Calculated properties

rhodplumsite (Rh$_3$Pb$_2$S$_2$) was studied in GGA-PBEsol, where its coherence length without defects equals 880 nm, its product of λ and the phonons' mean square energy equals 183 meV², its London penetration depth without defects equals 79 nm and its logarithmic mean energy of the phonons that couple equals 14.6 meV.
tetragonal In$_2$Pb$_4$Sn intermetallic (I4/mmm, tetragonal) was studied in GGA-PBEsol, where its coherence length without defects equals 126 nm, its product of λ and the phonons' mean square energy equals 51 meV², its spread of the superconducting gap over the Fermi surface equals 28 %, its London penetration depth without defects equals 36 nm and its logarithmic mean energy of the phonons that couple equals 5.2 meV.
Within GGA-PBEsol, Pd4BiAs3 (Imm2) is found to have a coherence length without defects of 819 nm, a product of λ and the phonons' mean square energy of 81 meV², a London penetration depth without defects of 63 nm and a logarithmic mean energy of the phonons that couple of 10.4 meV.
Within GGA-PBEsol, YbTl3 (Pm-3m) is found to have a coherence length without defects of 2838 nm, a product of λ and the phonons' mean square energy of 23 meV², a London penetration depth without defects of 35 nm and a logarithmic mean energy of the phonons that couple of 6.2 meV.
Cr3Si-type Mo$_3$Os was studied in GGA-PBEsol, where its coherence length without defects equals 13 nm, its product of λ and the phonons' mean square energy equals 392 meV², its spread of the superconducting gap over the Fermi surface equals 28 %, its London penetration depth without defects equals 57 nm and its logarithmic mean energy of the phonons that couple equals 14.3 meV.
In3Se4 (R-3m) was studied in GGA-PBEsol, where its coherence length without defects equals 2819 nm, its product of λ and the phonons' mean square energy equals 54 meV², its London penetration depth without defects equals 69 nm and its logarithmic mean energy of the phonons that couple equals 8.9 meV.
Within GGA-PBEsol, LiCePd2P2 (P-3m1) is found to have a coherence length without defects of 237 nm, a product of λ and the phonons' mean square energy of 172 meV², a spread of the superconducting gap over the Fermi surface of 97 %, a London penetration depth without defects of 99 nm and a logarithmic mean energy of the phonons that couple of 12.6 meV.
Zr2Sb (I4/mmm) was studied in GGA-PBEsol, where its coherence length without defects equals 196 nm, its product of λ and the phonons' mean square energy equals 178 meV², its spread of the superconducting gap over the Fermi surface equals 50 %, its London penetration depth without defects equals 67 nm and its logarithmic mean energy of the phonons that couple equals 14.1 meV.
tetragonal Cs$_3$Ga$_8$Sn intermetallic (I$\bar{4}$m2, tetragonal) was studied in GGA-PBEsol, where its coherence length without defects equals 84 nm, its product of λ and the phonons' mean square energy equals 105 meV², its spread of the superconducting gap over the Fermi surface equals 26 %, its London penetration depth without defects equals 97 nm and its logarithmic mean energy of the phonons that couple equals 7.7 meV.
rhombohedral YAgAl$_2$ intermetallic (R$\bar{3}$m, rhombohedral) was studied in GGA-PBEsol, where its coherence length without defects equals 741 nm, its product of λ and the phonons' mean square energy equals 190 meV², its London penetration depth without defects equals 72 nm and its logarithmic mean energy of the phonons that couple equals 17.1 meV.
Within GGA-PBEsol, ScRu2 (P63/mmc) is found to have a coherence length without defects of 33 nm, a product of λ and the phonons' mean square energy of 265 meV², a spread of the superconducting gap over the Fermi surface of 59 %, a London penetration depth without defects of 64 nm and a logarithmic mean energy of the phonons that couple of 16.3 meV.
orthorhombic CeRuRh intermetallic (Imma, orthorhombic) was studied in GGA-PBEsol, where its coherence length without defects equals 161 nm, its product of λ and the phonons' mean square energy equals 91 meV², its spread of the superconducting gap over the Fermi surface equals 72 %, its London penetration depth without defects equals 82 nm and its logarithmic mean energy of the phonons that couple equals 10.3 meV.
Within GGA-PBEsol, Hf2Zn (I4/mmm) is found to have a coherence length without defects of 666 nm, a product of λ and the phonons' mean square energy of 89 meV², a London penetration depth without defects of 55 nm and a logarithmic mean energy of the phonons that couple of 11.5 meV.
orthorhombic LaPdIn$_2$ intermetallic (Cmcm, orthorhombic) was studied in GGA-PBEsol, where its coherence length without defects equals 74 nm, its product of λ and the phonons' mean square energy equals 84 meV², its spread of the superconducting gap over the Fermi surface equals 29 %, its London penetration depth without defects equals 78 nm, its logarithmic mean energy of the phonons that couple equals 8.6 meV and its depairing current density without defects equals 22 MA/cm².
ThPt2B2C (I4/mmm) was studied in GGA-PBEsol, where its coherence length without defects equals 42 nm, its product of λ and the phonons' mean square energy equals 1089 meV², its spread of the superconducting gap over the Fermi surface equals 72 %, its London penetration depth without defects equals 55 nm and its logarithmic mean energy of the phonons that couple equals 19.5 meV.
Within GGA-PBEsol, rock-salt TiN (Fm-3m) is found to have a coherence length without defects of 71 nm, a product of λ and the phonons' mean square energy of 1252 meV², a spread of the superconducting gap over the Fermi surface of 41 %, a London penetration depth without defects of 32 nm and a logarithmic mean energy of the phonons that couple of 36.2 meV.
hexagonal titanium aluminum oxide Ti$_2$AlO (P6$_3$/mmc, hexagonal) was studied in GGA-PBEsol, where its coherence length without defects equals 41 nm, its product of λ and the phonons' mean square energy equals 648 meV², its spread of the superconducting gap over the Fermi surface equals 37 %, its London penetration depth without defects equals 89 nm and its logarithmic mean energy of the phonons that couple equals 26.0 meV.
cubic PdAl$_2$ intermetallic (Fm$\bar{3}$m, cubic) was studied in GGA-PBEsol, where its coherence length without defects equals 4745 nm, its product of λ and the phonons' mean square energy equals 223 meV², its London penetration depth without defects equals 28 nm and its logarithmic mean energy of the phonons that couple equals 17.7 meV.
Within r²SCAN, hexagonal ThIrAl intermetallic (P$\bar{6}$2m, hexagonal) is found to have a coherence length without defects of 1645 nm, a London penetration depth without defects in r2SCAN of 73 nm, a product of λ and the phonons' mean square energy in r2SCAN of 91 meV² and a logarithmic mean energy of the phonons that couple in r2SCAN of 11.0 meV.
tetragonal hafnium gold antimonide Hf$_2$AuSb$_3$ (P$\bar{4}$m2, tetragonal) was studied in GGA-PBEsol, where its coherence length without defects equals 551 nm, its product of λ and the phonons' mean square energy equals 76 meV², its spread of the superconducting gap over the Fermi surface equals 51 %, its London penetration depth without defects equals 56 nm and its logarithmic mean energy of the phonons that couple equals 10.0 meV.